DFT results

formula  system  theory  remark  shortest bond length C-C [Å]  longest bond length C-C [Å]  bond length C-Hf [Å]  height above the adsorbate-free surface's top heavy atom [Å]
(101) face of alpha-cristobalite SiO2 carrying 4.9 hydroxyls per square nanometre as single silanols  C atom (in C12H15HfO; bonded to 3 C and Hf; one of 2 alike) of the adsorbed product of the step O-Hf(MeCp)2(OMe)* + H2O → O-Hf(MeCp)2(OH)* + MeOH (earlier: Hf(MeCp)2Me(OMe) binds at O-H and loses Me as CH4), adsorption density 0.61 nm⁻²  r2SCAN+rVV10  the product may have lower forms  1.41  1.49  2.57  2.5